Computed values

We ran r²SCAN on the (100) face of CaGe2Th2 (#127) and found that its surface energy γ is 1.05 J/m².
When the (10-2) face of AgINb3O28Y11 (#3) is calculated with r²SCAN, the surface energy γ is 1.17 J/m².
We ran r²SCAN on the (100) surface of CoNi7 (Fm-3m) and found that its surface energy γ is 2.54 J/m².
We ran r²SCAN on the (10-1) face of Na5SbSe8W (#5) and found that its surface energy γ is 0.25 J/m².
When the (107) face of Tc2V3 (#139) is calculated with r²SCAN, the surface energy γ is 3.37 J/m².
We ran r²SCAN on the (10-11) surface of Ni2In2Sn (P3m1) (no spin) and found that its surface energy γ is 0.92 J/m².
We ran r2SCAN+rVV10 on the (110) face of ordered In0.5Al0.5P (#33) and found that its surface energy γ is 0.91 J/m².
We ran r²SCAN on the (111) surface of Zn4O(SeO4)3 (F-43c) (remark: may be polar) and found that its surface energy γ is 0.52 J/m².
We ran LDA on the (20-1) surface of Mg3Cu2 (C2/m) and found that its surface energy γ is 1.00 J/m².
When the (001) face of FeGe2Mg (#55) is calculated with r²SCAN, the surface energy γ is 0.87 J/m².
We ran r²SCAN on the (0001) surface of KLiNb2O4 (P63/mmc) (remark: may be polar) and found that its surface energy γ is 2.18 J/m².
When the (3-1-21) face of O12Pb3Sc4 (#146) is calculated with r²SCAN, the surface energy γ is 0.96 J/m².
We ran r²SCAN on the (0001) face of InLi13Nb14O28 (#143) (remark: may be polar) and found that its surface energy γ is 1.82 J/m².
When the (101) face of CeCu3Gd11O24Sr (#1) is calculated with r²SCAN (remark: may be polar), the surface energy γ is 1.09 J/m².
When the (10-11) face of Cd2F6Hg (#174) is calculated with r2SCAN+rVV10, the surface energy γ is 0.78 J/m².
We ran r2SCAN+U on the (101) face of CdF16V7 (#71) (remark: may be polar) and found that its surface energy γ is 0.77 J/m².